formula  case  theory  remark  result
MeNH2 adsorbed on bare anatase TiO2(101)  coverage 0.86 × 10¹⁴ cm⁻², molecular state  RPA@PBEsol//r2SCAN+rVV10  -  adsorption energy (negative if bound) -1.35 eV
Hf(MeCp)2Me(OMe) adsorbed on bare α-MoO3(010)  coverage 0.77 per nm², intact  rev-vdW-DF2//r2SCAN+rVV10  not checked against measurements; electrons probably enter the slab's conduction band, so it's sensitive to the cell and method; at best metastable, as a reacted form is lower in r2SCAN+rVV10  adsorption energy (negative if bound) -0.98 eV
SiMe2(NMe2)2 adsorbed on Ir(111), with a quarter layer of O in fcc hollows (2×2)  coverage 0.98 × 10¹⁴ cm⁻², molecular state  r2SCAN+rVV10  not checked against measurements  adsorption energy (negative if bound) -1.66 eV
B(OiPr)3 adsorbed on hydroxylated α-Al2O3(0001), with 15.3 bridging OH per nm²  coverage 0.73 × 10¹⁴ cm⁻², molecular state  HSE06-D3//r2SCAN+rVV10  not checked against measurements  adsorption energy (negative if bound) -1.01 eV
O$_2$ on Cp-precovered Ru(0001) (1.9 Cp/nm²)  A = 1.59 nm²  rev-vdW-DF2  this method missed its lab check on clean surfaces; an adsorbed state may be short-lived  adsorption energy (negative if bound) -2.40 eV
SiMe3(NH2) adsorbed on α-cristobalite SiO2(101) with 4.9 single silanols per nm²  coverage 0.61 × 10¹⁴ cm⁻², molecular state  r2SCAN+rVV10  this method missed its lab check  adsorption energy (negative if bound) -0.89 eV
ZrCp(NMe2)3 adsorbed on bare W(110)  coverage 0.88 per nm², intact  r2SCAN+rVV10  this method missed its lab check  adsorption energy (negative if bound) -3.86 eV
PhEt adsorbed on Mo(110)  PhEt: ethylbenzene  RPBE//rev-vdW-DF2  the same calculation in rev-vdW-DF2 missed its lab check  adsorption energy (negative if bound) -0.80 eV; formation energy (against CH4(g) and H2(g)) 7.68 eV
CH$_3$ coadsorbed with acac on Rh(111) (acac preadsorbed at 1.3 nm⁻²)  1.57 nm² cell, acac: acetylacetonate  rev-vdW-DF2  this method missed its lab check on clean surfaces  adsorption energy (negative if bound) -2.07 eV
N$_2$H$_4$ adsorbate on a fluorinated wurtzite-type ZnO(10$\bar{1}$0) slab, 11.9 F atoms/nm²  coverage 0.75 × 10¹⁴ cm⁻², molecular state  HSE06-D3//r2SCAN+rVV10  not checked against measurements; the surface is metastable, as it has a lower form; a bond of the surface opens  adsorption energy (negative if bound) -1.76 eV
XeF$_2$ on the rutile SnO$_2$(110) facet, hydroxylated with 4.7 terminal and 4.7 bridging OH per nm²  coverage 0.78 × 10¹⁴ cm⁻², molecular state  ωB97M-V//r2SCAN+rVV10  not checked against measurements; depends on the slab's thickness  adsorption energy (negative if bound) -0.46 eV
In(CH3)3 adsorbed on the clean MgO(100) surface  coverage 0.71 × 10¹⁴ cm⁻², molecular state  RPBE-D3//r2SCAN+rVV10  not checked against measurements  adsorption energy (negative if bound) -1.31 eV
Hf(NEtMe)4 adsorbed on bare monoclinic HfO2(-111)  coverage 0.76 × 10¹⁴ cm⁻², molecular state  HSE06-D3//r2SCAN+rVV10  not checked against measurements  adsorption energy (negative if bound) -4.02 eV
AlF$_2$I(ads) on Al$_3$Ta(110) with Al termination  -  r2SCAN+rVV10//rev-vdW-DF2  the same calculation in rev-vdW-DF2 missed its lab check  adsorption energy (negative if bound) -2.78 eV; formation energy (against Al(s), HF(g), HI(g) and H2(g)) -6.25 eV
SiF2I2 adsorbed on Si-terminated hexagonal MoSi2(10-11)  -  rev-vdW-DF2  this method missed its lab check  adsorption energy (negative if bound) -0.55 eV; formation energy (against HF(g), SiH4(g), HI(g) and H2(g)) -4.31 eV
SF$_6$ adsorbed on silicon (100)-(2×1) with one OH and one H on every dimer, the OH groups lined up on the same side of the row  coverage 0.85 × 10¹⁴ cm⁻², molecular state  RPBE-D3//r2SCAN+rVV10  not checked against measurements; at best metastable, as a reacted form is lower in r2SCAN+rVV10  adsorption energy (negative if bound) -0.17 eV
HNCO on an otherwise clean Cu(111) surface  coverage 1.14 × 10¹⁴ cm⁻², molecular state  r2SCAN+rVV10  this method missed its lab check  adsorption energy (negative if bound) -0.45 eV
CH3NCCH2 adsorbed on Al/Ni-terminated NiAl(110)  -  rev-vdW-DF2  this method missed its lab check  adsorption energy (negative if bound) -1.92 eV; formation energy (against CH4(g), NH3(g) and H2(g)) 3.18 eV
Hf(OEt)4 adsorbed on β-Si3N4(0001) with 6.0 NH2 and 6.0 NH per nm²  coverage 0.67 × 10¹⁴ cm⁻², molecular state  ωB97M-V//r2SCAN+rVV10  not checked against measurements; counts from the monomer, though the vapour can be largely dimers  adsorption energy (negative if bound) -1.47 eV
NH$_3$ on Al/Sc-terminated Al$_3$Sc(111)  -  optB88-vdW//rev-vdW-DF2  the same calculation in rev-vdW-DF2 missed its lab check  adsorption energy (negative if bound) -1.04 eV
Al(CH3)3 adsorbed on the bare GaAs(110) surface  coverage 0.74 × 10¹⁴ cm⁻², molecular state  RPA@PBEsol//r2SCAN+rVV10  not checked against measurements; counts from the monomer, though the vapour can be largely dimers  adsorption energy (negative if bound) -0.97 eV
NMe3 adsorbed on bare Co(0001)  coverage 1.19 × 10¹⁴ cm⁻², molecular state  rev-vdW-DF2  the same calculation in r2SCAN+rVV10 missed its lab check  adsorption energy (negative if bound) -1.01 eV
Hf(NMe2)4 adsorbed on a free sheet of graphene  coverage 0.77 per nm², intact  RPBE-D3//r2SCAN+rVV10  not checked against measurements  adsorption energy (negative if bound) -0.67 eV
CHF$_3$ on H-terminated 4H-SiC(0001), all top-layer Si dangling bonds capped by H  coverage 1.02 × 10¹⁴ cm⁻², molecular state  HSE06-D3//r2SCAN+rVV10  not checked against measurements  adsorption energy (negative if bound) -0.15 eV